{"formula": "TiSi2", "sg": "Cmcm", "case": "Ar trapped at a vacancy of Si, the lowest of the inequivalent Si sites", "xc": "RPBE on rescaled r²SCAN geometries", "remark": "not checked against measurements; the lowest interstitial has a host atom off its site, which may take a high barrier to reach; the small cell strains the interstitial, raising its energy; includes the vacancy's move to another kind of site", "log₁₀(N_vac/N_host) for a trapped Ar fraction of 0.5 at T = 100 °C": -59.5, "log₁₀(N_vac/N_host) for a trapped Ar fraction of 0.5 at T = 400 °C": -33.1, "log₁₀(N_vac/N_host) for a trapped Ar fraction of 0.5 at T = 800 °C": -20.9}